Calculated properties

CsNa₂Cl₃ (#71) / r²SCAN+rVV10 / distance to the convex hull: 34 meV atom⁻¹ / atomisation energy per atom: 3.34 eV per atom / ρ: 2.75 g/cm3
CuZn2Ga (Pmmn) / DFT (r2SCAN) / unscreened intraband plasma energy: 7.56 eV / minimum unscreened plasma energy over polarizations: 6.76 eV / lowest plasmon energy ħω_pl: 13.67 eV / plasmonic quality factor −ε1/ε2 at 633 nm: 0.42 / solar absorptance αs (opaque): 24 % / daylight transmittance of a 10 nm film: 10 %
LaBi₂O₄Te (#123) / DFT (r2SCAN) / density of states at the Fermi level with spin-orbit coupling: 0.14 per eV per atom
BaPtGe₂ (#63) / DFT (r2SCAN) / formation energy per atom: -0.8 eV per atom
Li₃Y₂MnS₆ (#2) / DFT (r2SCAN) / net spin moment: 0.3 Bohr magnetons per atom
La₃MnC₃ (#63) / DFT (r2SCAN) / (ρλ)_max (worst transport axis): 35.9 ×10⁻¹⁶ Ω m²
Ti₂CrRh₉ (#123) / DFT (r2SCAN) (remark: metallic, and in good metals electrons carry most of the heat) / B/G: 1.74 / speed of sound (longitudinal): 6.35 km s⁻¹ / transverse acoustic velocity: 3.62 km s⁻¹ / average sound speed v_avg: 4.02 km s⁻¹ / Debye characteristic temperature: 499 K / minimum lattice thermal conductivity: 1.3 W/m-K
NaTlPuCl₆ (#163) / r²SCAN+rVV10 / valence band effective density of states Nv at room temperature: 7.7e+19 per cm³ / energy separation to the next valence band of the same spin: 0.00 eV / energy offset to the valence-band maximum of the other spin channel: 0.02 eV